DFT results

Compound	Case	Theory	Remark	Eth (thermochemical, 0 K) [eV]
gas-phase dissociative electron attachment e⁻ + NbCl4(NHMe) → NbCl3(NHMe) + Cl⁻	-	B2GP-PLYP-D3(BJ)//ωB97X-D3(BJ)	not checked against measurements	-0.36
gas-phase DI channel e⁻ + SiFBr₃ → 2e⁻ + SiBr₃⁺ + F	-	PBE0-D3(BJ)//ωB97X-D3(BJ)	not checked against measurements	13.80
gas-phase ion-pair formation e⁻ + InMe3(OMe2) → InMe2(OMe2)⁺ + CH3⁻ + e⁻	-	r2SCAN-D4//ωB97X-D3(BJ)	not checked against measurements	7.76
the gas-phase dissociative ionization e⁻ + CrOCl2 → CrOCl⁺ + Cl + 2 e⁻	-	ωB97M-V//ωB97X-D3(BJ)	not checked against measurements; a ground state's spin is unsure	12.83
gas-phase dissociative electron attachment e⁻ + AlMe2(PH3) → AlMe2⁻ + PH3	-	CCSD(T)//ωB97X-D3(BJ)	not checked against measurements	-0.59
dissociative electron attachment to gas-phase SiCl₂BrI yielding Br⁻ and SiCl₂I	-	r2SCAN-D4//ωB97X-D3(BJ)	not checked against measurements	0.36
SH⁺ + Ta(SH)₄ + 2e⁻ fragmentation channel of gas-phase Ta(SH)₅ under electron impact	-	PBE0-D3(BJ)//ωB97X-D3(BJ)	not checked against measurements	12.88
gas-phase dissociative ionization e⁻ + SnH2(vinyl) → SnH2 + C2H3⁺ + 2 e⁻	-	PBE0-D3(BJ)//ωB97X-D3(BJ)	not checked against measurements	10.79
gas-phase dissociative ionization e⁻ + AsH2(SiMe3) → AsH2 + SiMe3⁺ + 2 e⁻	-	r2SCAN-D4//ωB97X-D3(BJ)	not checked against measurements	9.10
gas-phase ion-pair formation e⁻ + BMe2(NEt2) → BMe(NEt2)⁺ + CH3⁻ + e⁻	-	ωB97M-V//ωB97X-D3(BJ)	not checked against measurements	9.66
gas-phase dissociative ionization e⁻ + GaH2(OiPr) → GaH(OiPr) + H⁺ + 2 e⁻	-	ωB97M-V//ωB97X-D3(BJ)	not checked against measurements	16.82
gas-phase dissociative electron attachment e⁻ + SiMe2(OMe)2 → SiMe(OMe)2⁻ + CH3	-	r2SCAN-D4//ωB97X-D3(BJ)	not checked against measurements	2.79
the gas-phase dissociative electron attachment e⁻ + Si(SiMe3)F2 → SiF2⁻ + SiMe3	-	B2GP-PLYP-D3(BJ)//ωB97X-D3(BJ)	not checked against measurements	1.16
gas-phase dissociative ionization e⁻ + Al(vinyl)Cl → Al(vinyl)⁺ + Cl + 2 e⁻	-	ωB97M-V//ωB97X-D3(BJ)	not checked against measurements	11.26
gas-phase dissociative electron attachment e⁻ + GeMe2I → GeMeI⁻ + CH3	-	r2SCAN-D4//ωB97X-D3(BJ)	not checked against measurements	0.34
SbH⁻ + H dissociation channel of electron attachment to an isolated SbH₂ molecule	-	CCSD(T)//ωB97X-D3(BJ)	not checked against measurements	1.35
OH⁺ + Si(OH)₂ + 2e⁻ fragmentation channel of gas-phase Si(OH)₃ under electron impact	-	r2SCAN-D4//ωB97X-D3(BJ)	not checked against measurements	16.59
gas-phase dissociative ionization e⁻ + SnMe3(SiH3) → SnMe3 + SiH3⁺ + 2 e⁻	-	ωB97M-V//ωB97X-D3(BJ)	not checked against measurements	10.86
ionizing collision of an electron with a free TiFCl molecule producing TiF + Cl⁺ + 2e	-	B2GP-PLYP-D3(BJ)//ωB97X-D3(BJ)	not checked against measurements	17.88
dissociative electron attachment to gas-phase POI yielding I⁻ and PO	-	r2SCAN-D4//ωB97X-D3(BJ)	not checked against measurements	-0.53
the gas-phase ion-pair formation e⁻ + H2NCH2CH2NH2 → NH2CH2CH2NH⁺ (rearranged) + H⁻ + e⁻	parent molecule: ethylenediamine	ωB97M-V//ωB97X-D3(BJ)	not checked against measurements	8.42
gas-phase electron-impact dissociative ionization MoH₄ + e⁻ → MoH₃⁺ (rearranged) + H + 2e⁻	-	B2GP-PLYP-D3(BJ)//ωB97X-D3(BJ)	not checked against measurements	9.85
the gas-phase dissociative ionization e⁻ + MoCp(allyl)(CO) → Mo(allyl)(CO)⁺ + Cp + 2 e⁻	-	r2SCAN-D4//ωB97X-D3(BJ)	not checked against measurements; a ground state's spin is unsure	10.96
dipolar dissociation (DD) channel e⁻ + SiCl₂BrI → Br⁻ + [SiCl₂I]⁺ + e⁻ (gas phase)	-	CCSD(T)//ωB97X-D3(BJ)	not checked against measurements	8.09
dissociative electron attachment to gas-phase MoF₄(NH₂) yielding F⁻ and MoF₃(NH₂)	-	ωB97M-V//ωB97X-D3(BJ)	not checked against measurements	1.21
ionizing collision of an electron with a free ZrF₃Cl molecule producing ZrF₃ + Cl⁺ + 2e	-	B2GP-PLYP-D3(BJ)//ωB97X-D3(BJ)	not checked against measurements	17.98
gas-phase dissociative electron attachment e⁻ + RuCpEt → RuEt⁻ + Cp	-	PBE0-D3(BJ)//ωB97X-D3(BJ)	not checked against measurements	3.46
the gas-phase dissociative electron attachment e⁻ + APTES → Si(OEt)3 + NH2CH2CH2CH2⁻	parent molecule: (3-aminopropyl)triethoxysilane	B2GP-PLYP-D3(BJ)//ωB97X-D3(BJ)	not checked against measurements	3.84
gas-phase electron-impact dissociative ionization HBr + e⁻ → Br⁺ + H + 2e⁻	-	PBE0-D3(BJ)//ωB97X-D3(BJ)	not checked against measurements	15.37
electron-impact ion-pair formation from gas-phase W(CO)₅(OH₂) producing W(CO)₄(OH₂)⁻ and CO⁺	-	PBE0-D3(BJ)//ωB97X-D3(BJ)	not checked against measurements	14.39
gas-phase DI channel e⁻ + InFI → 2e⁻ + InI⁺ + F	-	B2GP-PLYP-D3(BJ)//ωB97X-D3(BJ)	not checked against measurements	11.53
gas-phase dissociative electron attachment e⁻ + InMe(NCO) → In(NCO) + CH3⁻	-	CCSD(T)//ωB97X-D3(BJ)	not checked against measurements	0.53